First-principles data

V5NbTa8 (Pm, #6)
functional: DFT-PBEsol
mass per unit volume: 13.31 g/cc
mean nearest-neighbour distance: 2.679 Å
lattice parameter along the a axis: 6.905 Å
lattice parameter b: 4.494 Å
c: 7.786 Å
angle between the a and c axes of the conventional cell: 112.1 deg

Sn2Ca4N (I41/amd, #141), (001) facet, 7.2 Å film
functional: DFT (LDA)
remark: doubtful
DOS near E_F (about ±0.2 eV): 0.652 states/eV per atom

WB, thin (100)-oriented layer, about 10 Å thick, with Fe for the outermost W
functional: PBEsol+DMFT
computed band gap E_g: 0.00 eV

B3N2As (P3m1, #156)
functional: rev-vdW-DF2
DOS near E_F (about ±0.4 eV): 0.083 states/eV per atom

MgZn5S5Se (P3m1), neutral Zn-on-Mg antisite, 48-atom cell, from the pure elements
functional: r2SCAN+rVV10
E_f: 1.29 eV

Y8Sb3Te4 (C2/m, #12), Se replacing Te (Se_{Te}) (site 3 of 3), 1 in 8
functional: SCAN+rVV10
DOS near E_F (about ±0.4 eV): 0.456 states/eV per atom

Sc7Y3, thin (100)-oriented layer, about 8 Å thick ({110} on the underlying cubic axes), with Hf for the outermost Sc
functional: DFT-HSE06
DOS near E_F (about ±0.2 eV): 1.177 states/eV per atom

IrLa2Ca, thin (11-20)-oriented layer, about 8 Å thick (on the ordered crystal's own axes)
functional: DFT-PBEsol
DOS near E_F (about ±0.2 eV): 1.153 states/eV per atom

Zn3Be2SSe4 (Cm, #8), (010) facet, 7.6 Å film
functional: HISS
electron affinity χ: 2.78 eV

tilasite (MgCaAsO4F), Ge replacing As (Ge_{As}), 1 in 4
functional: PBEsol+SOC
total spin moment per cell: 1 Bohr magnetons
highest spin moment of any atom: 0.385 Bohr magnetons
largest magnitude of the atomic orbital moment μ_L: 0.004 Bohr magnetons

SnMgAt4, neutral vacancy on the At sublattice (V_{At}) (next to 1 Mg and 2 Sn) in a sheet, 36-atom cell
functional: DFT-HSE06
computed gap between the highest occupied and lowest unoccupied levels: 0.985 eV
total spin moment per cell: 1 Bohr magnetons
highest spin moment of any atom: 0.189 Bohr magnetons

Ba2Mg3Si4 (P-1), Sr substituting for Ba (14-fold site), 1 in 8
functional: MS0
remark: doubtful: it includes the strain energy of another functional's geometry
substitution energy: 0.19 eV

Ti3Hf3Ge2Si (P-62m, #189), (10-10) facet, 12.1 Å film
functional: r2SCAN+SOC
DOS near E_F (about ±0.2 eV): 0.835 states/eV per atom

CrCuBaTe3 (P21/m, #11)
functional: DFT-r2SCAN
magnetic moment per atom: 0.50 μ_B/atom

Ga2AgPd6 (Fmmm, #69)
functional: DFT-r2SCAN
DOS near E_F (about ±0.4 eV): 0.341 states/eV per atom
isotropic shear modulus μ (Hill approximation): 45.05 GPa
Hill-averaged Young's modulus: 123.6 GPa
ν_H: 0.372
longitudinal sound speed in the polycrystalline material: 4.492 km/s
S-wave velocity of the polycrystalline material: 2.029 km/s

MnScGe (P4/nmm, #129), Fe replacing Mn (Fe_{Mn}), 1 in 8
functional: DFT-r2SCAN
DOS near E_F (about ±0.4 eV): 0.530 states/eV per atom
spin polarization near E_F: -26.03 %
total spin moment per cell: 28.89 Bohr magnetons
highest spin moment of any atom: 3.871 Bohr magnetons